Computed values

Compound  Symmetry  System  Functional  Remark  Result  measured
K₃Mg₂F₇  I4/mmm  -  PET-OMAD-S (machine-learned potential)  -  average volume per atom 13.9 Å3/atom  -
LaMnTiGe2  I-4m2  -  GGA-PBEsol  -  lattice parameter a 4.068 Å; unit-cell parameter c 11.33 Å; mass per unit volume 6.855 g cm⁻³; nearest-neighbor distance averaged over all atoms 2.661 Å  -
Be₂Ge₂P₃Sb  C2  -  HSE  -  calculated Eg 1.06 eV  -
Cu₂HfP₂  P-3m1  biaxial ε∥ = -1%, (0001) plane  r²SCAN  -  minimum optical phonon frequency ω_min at the Γ point (imaginary modes negative) 113.0 cm⁻¹  -
Mn₃Co₄Sn₂  P-3m1  -  PET-OMat-S (machine-learned potential)  -  G_VRH 64.23 GPa; modulus of elasticity (Hill average) 167.6 GPa; elastic tensor component C11 257.1 GPa; elastic tensor component C12 96.84 GPa; elastic tensor component C13 76.79 GPa; elastic tensor component C33 270.8 GPa  -
ZrCoNiZn  F222  +3% biaxial strain in the (110) plane  r²SCAN  -  average volume per atom 14.1 Å3/atom  -
LaIr2Zn2  I4/mmm  -  r²SCAN  -  bulk modulus B 129 GPa  -
Cs₂Li₄WO₆  P-3m1  -  GGA-PBEsol  -  average volume per atom 13.0 Å3/atom  -
Ag₅Al₄  P-1  -  v2-sregTM  -  D(E) averaged from about 0.2 eV below to about 0.2 eV above EF 0.213 states/eV per atom  -
Ga5AlN3P3  Cm  -  r²SCAN  -  calculated smallest direct gap 0.472 eV  -
hexagonal germanium oxide  -  [1-100] axis strained by +1.5%, remaining dimensions unchanged  HSE  -  calculated Eg 5.50 eV  unstrained GeO2 (hexagonal, quartz type, P3121): band gap 6.6 eV
CaSnTeO₆  P312  [1-100] axis strained by +3%, remaining dimensions unchanged  SG4  -  harmonic mean of the directional hole effective masses 3.566 m0; elastic strain energy 7.945 meV/atom; σ (uniaxial, tension positive) 6.557 GPa  -
GaBN₂  P-6m2  pressurized to 2 GPa  rev-vdW-DF2  doubtful  harmonic mean of the directional hole effective masses 0.518 m0  -
Nb₄W₂CoCu  R-3m  -  r²SCAN  -  mass per unit volume 11.17 g cm⁻³; nearest-neighbor distance averaged over all atoms 2.731 Å; lattice parameter a 4.490 Å; unit-cell parameter c 22.02 Å; average distance from the Co site to its 8 nearest neighbors 2.735 Å  -
Cs₂Ca₂AsSb  P4mm  -  SCAN+rVV10  -  calculated Eg 2.00 eV  -
Y₃Co₂Sn₃  C2/m  -  GGA-PBEsol  -  D(E) averaged from about 0.2 eV below to about 0.2 eV above EF 0.658 states/eV per atom  -
Pd₆MnNiS₈  P2/m  uniaxial strain ε = +0.5% along [100]  GGA-PBEsol  -  D(E) averaged from about 0.4 eV below to about 0.4 eV above EF 0.296 states/eV per atom; spin polarisation near the Fermi level -33.05 %; highest spin moment of any atom 3.526 μ_B; elastic strain energy 0.101 meV/atom; σ (uniaxial, tension positive) 0.414 GPa  -
Rb₂Cu₂TiS₄  P4₂/mcm  biaxial ε∥ = +1%, (001) plane  GGA-PBEsol  -  calculated smallest direct gap 1.865 eV  -
orthorhombic iridium monosilicide  -  [010] axis strained by +4.5%, remaining dimensions unchanged  r²SCAN  -  D(E) averaged from about 0.2 eV below to about 0.2 eV above EF 0.493 states/eV per atom; elastic strain energy 18.36 meV/atom; σ (uniaxial, tension positive) 8.537 GPa  -
Sn₂SSe  -  free-standing 2D crystal, +2.25% equibiaxial in-plane strain  SCAN  -  valence band maximum below the vacuum level 4.68 eV  -
Mn₂Fe₃Co₂  Cm  sheared by +5.4% between the [010] and [001] axes  GGA-PBEsol  -  D(E) averaged from about 0.2 eV below to about 0.2 eV above EF 1.507 states/eV per atom; spin polarisation near the Fermi level 13.57 %; highest spin moment of any atom 2.249 μ_B; elastic strain energy 8.096 meV/atom; shear stress 4.441 GPa  -
Sn₂Ge₃Se₂Te₃  Imm2  uniaxial strain ε = +1.5% along [001]  HSE  -  average volume per atom 28.2 Å3/atom  -
Cu2HgSnSe2S2  Fmm2  +1.6% biaxial strain in the (001) plane, other dimensions held  SevenNet-0 (machine-learned potential)  -  elastic strain energy 4.302 meV/atom; mean in-plane stress σ∥ (positive = tensile) 1.740 GPa  -
PbHf₂ZrO₇  P2₁/m  -  sX-LDA  -  calculated Eg 3.95 eV  -